Simulation summary

B₄Mg (Pnma), Cd_{B} (4-fold site), 1-in-32 replacement by hybrid DFT (HSE06) (remark: doubtful: it includes the strain energy of another functional's geometry) → ΔE_sub 5.94 eV